Simulation summary

crystal  space group  case  method  remark  result
InPO4  C2221  -  DFT-PBEsol  doubtful  lattice constant a 6.848 Å
GaVO4  F-43m  same cell size and shape as AlVO4  PET-OMat-S+D3(BJ) (machine-learned potential)  -  lowest optical phonon at the zone centre (negative if imaginary) -150.3 cm⁻¹
TiAlH6  R-3  -  DFT-PBEsol  -  volume 7 Å³/atom
Pb2Cd2SSe3  R3m  -  HSEsol  -  calculated smallest direct gap 1.118 eV